First-principles data

[scalar-relativistic PBE0] an isolated pair of neutral Mn and Au atoms, lowest electronic state found, classical scattering by the repulsive part of the potential, by centre-of-mass energy (remark: not checked against measurements): momentum-transfer cross section (at 100 eV) = 4.42 Å², momentum-transfer cross section (at 300 eV) = 2.78 Å², momentum-transfer cross section (at 1000 eV) = 1.59 Å², momentum-transfer cross section (at 3000 eV) = 0.881 Å²